DFT results

1. otherwise H-terminated Si(001)-2×1, band of the symmetric Ge-Si stretch of Si bonded to two Cl and two Ge (mixed with the symmetric Si-Cl stretch of Cl bonded to Si; one mode per cell) at the reacting site after the step SiCl2(g) → SiCl2* (at the two atoms of one dimer (bare Ge and bare Ge)), 2.4 nm² supercell: rev-vdW-DF2 (remark: the product may have lower forms) bond length averaged over the stretching bonds 2.355 Å
2. clean Mo(110) surface, band of the C-H stretch of CH3 bonded to C (the lower in wavenumber of 2 such; one mode per cell) at the reacting site before the step Et* → CH2=CH2* + H* (earlier: Et is adsorbed alone), 1.1 nm² supercell: DFT (PBEsol) bond length averaged over the stretching bonds 1.183 Å
3. hydroxylated (101) face of α-cristobalite SiO2 with 4.9 OH nm⁻² present as single silanols, band of the symmetric Si-C stretch of CH3 bonded to Si (mixed with the symmetric Si-O stretch of O bonded to two Si; one mode per cell) at the reacting site before the step O-SiMe3* + MgCp2 → O-Mg(C5H5)* + Si(C5H5)Me3 (earlier: SiMe3(NMe2) binds at O-H and loses NMe2 as HNMe2), 1.6 nm² supercell: DFT (PBEsol) bond length averaged over the stretching bonds 1.864 Å
4. clean Ru(0001) surface, band of the Si-C stretch of CH3 bonded to Si (one mode per cell) at the reacting site before the step Cl* + SiMe3* → SiMe3Cl (earlier: SiMe3Cl dissociates at its bond to Cl), 1.0 nm² supercell: DFT (PBEsol) bond length averaged over the stretching bonds 1.892 Å
5. a-HfO2 (6.7 OH/nm²), band of the O-H stretch of hydrogen-bonded OH bonded to two Hf (the higher in wavenumber of 2 such; one mode per cell) at the reacting site after the step O-H* + MoO2Cl2 → O-MoO2Cl* + HCl, 1.2 nm² supercell: rev-vdW-DF2 (remark: one small patch, and a learned potential made the glass; the product may have lower forms) bond length averaged over the stretching bonds 0.985 Å
6. β-Si3N4(0001) with 6.0 NH2 and 6.0 NH per nm², band of the antisymmetric N-C stretch of CH3 bonded to N (one mode per cell) at the reacting site after the step N-H* + Mo(NtBu)2(NMe2)2 → N-Mo(NtBu)2(NMe2)* + HNMe2, 1.5 nm² cell: rev-vdW-DF2 (remark: the product may have lower forms) bond length averaged over the stretching bonds 1.454 Å
7. bare hexagonal La2O3(0001), band of the antisymmetric La-O stretch of O bonded to Hf and three La (one mode per cell) at the reacting site after the step HfCl4 → HfCl3* + Cl*, 1.2 nm² cell: DFT (PBEsol) (remark: other bonds also changed, which the equation doesn't show; the product may have lower forms) bond length averaged over the stretching bonds 2.441 Å
8. clean Ir(111) surface, band of the antisymmetric N-C stretch of CH3 bonded to N (mixed with the rock of CH3 bonded to N; the higher in wavenumber of 2 such; one mode per cell) at the reacting site after the step SiMe3* → SiMe2* + Me* (earlier: SiMe3(NMe2) dissociates at its bond to NMe2), 1.0 nm² supercell: DFT (PBEsol) (remark: the product may have lower forms) bond length averaged over the stretching bonds 1.463 Å
9. a-InGaZnO4 (6.9 OH/nm²), band of the O-H stretch of OH bonded to Ga (the higher in wavenumber of 2 such; one mode per cell) at the reacting site after the step O-GaMe2* + H2O → O-GaMe(OH)* + CH4 (earlier: GaMe3 binds at O-H and loses Me as CH4), 1.2 nm² supercell: DFT (PBEsol) (remark: one small patch, and a learned potential made the glass; the product may have lower forms) bond length averaged over the stretching bonds 0.973 Å
10. hydroxylated α-Al2O3(0001) (15.3 bridging OH/nm²), band of the O-H stretch of hydrogen-bonded OH bonded to two Al (one mode per cell) at the reacting site after the step O-SiMe3* + Al2Me6 → O-Al2Me5* + SiMe4 (earlier: SiMe3(NMe2) binds at O-H and loses NMe2 as HNMe2), 1.4 nm² supercell: r2SCAN+rVV10 (remark: the product may have lower forms) bond length averaged over the stretching bonds 0.967 Å, Cartesian IFC between the bonded atoms in the bond direction 44.8 eV/Å², H···C H-bond distance 1.96 Å
11. hydroxylated (001) surface of monoclinic ZrO2 with 7.5 bridging OH groups per nm², band of the O-H stretch of hydrogen-bonded OH bonded to two Zr (2 modes per cell) at the reacting site before the step O-H* + HfCl4 → O-HfCl3* + HCl, 1.1 nm² supercell: r2SCAN+rVV10 bond length averaged over the stretching bonds 0.976 Å, Cartesian IFC between the bonded atoms in the bond direction 42.8 eV/Å², H···O H-bond distance 2.06 Å
12. Si0.5Ge0.5(100), with OH on each dimer's Si and H on its Ge, on alternate sides of the row, band of the antisymmetric N-C stretch of CH3 bonded to N (3 modes per cell) at the reacting site after the step O-H* + Hf(NMe2)4 → O-Hf(NMe2)3* + HNMe2, 1.2 nm² supercell: DFT (PBEsol) (remark: one random arrangement of the alloy; the product may have lower forms) bond length averaged over the stretching bonds 1.444 Å